Computed values

Crystal & Symmetry & Functional & Electron effective mass m* [m_e] \\
\hline
BaCaOS & P63mc & HSE & 0.36 \\
tetragonal Li3GaI4 & I4/mmm & GGA-PBEsol & 0.22 \\
monoclinic SrSnN2O8 & C2/m & GGA-PBEsol & 0.64 \\
rhombohedral Sc2BiAsO6 & R3m & optB88-vdW & 0.70 \\
half-Heusler NbIrSn & - & WC & 0.22 \\
BaSnS2 & Pm & r²SCAN & 0.35 \\
rhombohedral NaSr2TlCl6 & R3 & vdW-DF2 & 1.08 \\
monoclinic ordered Cd0.5Zn0.5Se0.75Te0.25 & Pm & GGA-PBEsol & 0.07 \\
tetragonal AuBSe2 & I-42d & DFT-LDA & 0.08 \\
monoclinic ScBi3Se2Te4 & Pm & r²SCAN+D3(BJ) & 0.25 \\
ScZn3AlO6 & R3m & DFT-LDA & 0.33 \\
RbKLiRhH6 & P3m1 & TASK & 1.10 \\